MACE-MPA-0 (machine-learned potential) predicts that a V_As× center in As2BaNa4 [R-3m, no. 166] (28-atom host supercell, chemical potentials taken from the elemental phases) has a formation enthalpy of 2.3 eV. MACE-MPA-0 (machine-learned potential) gives a V_P× center in RhP3 (rhodium triphosphide) [Im-3, no. 204] (32-atom host supercell, Rh-rich regime) a formation enthalpy of 1.9 eV. DFT-r2SCAN predicts that Ca3Hf2N6Ta [C2/m, no. 12] has a volume of 13 Å3/atom. r2SCAN+SOC predicts that a (101)-oriented AgCa5 surface [P4/mmm, no. 123] (11.0-Å-thick slab) (remark: doubtful: it includes the strain energy of another functional's geometry) has a surface energy per unit area of 0.6 J m⁻².